First-principles data

* gaseous SCl: PBE0-D3(BJ) S-Cl distance (centre to ligand) 1.970 Å, intrinsic atomic orbital charge on the central S 0.04 e, Bader charge on the central S 0.22 e